Computed values

formula & symmetry & case & theory & remark & result \\
\hline
Ca2MgAsSb & Cmc21 & - & GGA-PBEsol & - & mean electron effective mass 0.30 m_e \\
NaLiZnSe2 & C2/m & - & TASK & - & calculated band gap 3.63 eV \\
Ti3MoC3 & Cmcm & - & GGA-PBEsol & - & volume 11.0 Å³/atom \\
Zr$_2$Pt$_2$GaSb(110) surface & I$\bar{4}$2d, #122 & 6.6 Å thick layer & PET-OMAD-S (machine-learned potential) & - & surface energy 1.72 J/m2 \\
La$_4$As$_2$SbBi & P2/m, #10 & neutral H$_\text{i}$ center, 32-site supercell, all Δμ = 0 relative to the elemental phases & GGA-PBEsol & - & formation energy 0.28 eV \\
Ti2NbPd & P4/mmm & - & r2SCAN meta-GGA & - & lattice constant a 3.188 Å; lattice constant c 6.451 Å \\
Ga5As4Sb & I-4 & (100) surface, 4.5 Å film & r2SCAN meta-GGA & doubtful & work function 4.65 eV \\
Sc$_2$Ni$_2$Si(100) surface & Immm, #71 & 5.8 Å thick layer & HSE06 hybrid DFT & doubtful: it includes the strain energy of another functional's geometry & surface energy 1.88 J/m2 \\
Sc$_4$SiTe$_3$(100) surface & I4/mmm, #139 & 5.7 Å thick layer & HSE06 hybrid DFT & doubtful: it includes the strain energy of another functional's geometry & surface energy 0.43 J/m2 \\
TaWMo2 & - & (010) film, about 9 Å thick (on the ordered crystal's own axes), with Ru for the outermost Mo & HSE06 hybrid DFT & - & calculated band gap 0.00 eV \\
Hf$_3$Nb$_3$TiC$_7$ & Cm, #8 & neutral V$_\text{Nb}$ center (site 2 of 3), 42-site supercell, all Δμ = 0 relative to the elemental phases & r²SCAN+SOC & doubtful: it includes the strain energy of another functional's geometry & formation energy 6.24 eV \\
Zr$_7$C$_3$N$_4$ & C2/m, #12 & neutral V$_\text{Zr}$ center (site 1 of 4), supercell size: 42 atoms & DFT-LDA & - & density of states within about 0.4 eV of the Fermi level 0.243 states/eV per atom \\